DFT results

amorphous Si3N4 with 4.3 NH2 and 4.3 NH per nm², reaction N-H* + SiCl4 → N-SiCl3* + HCl, 1.16 nm² cell by r²SCAN+rVV10 (remark: its edge-sharing tetrahedra may be unusually reactive; one patch of a glass that a learned potential made; the slab has a lower form) -> d_Si-N (new bond, product state) 1.65 Å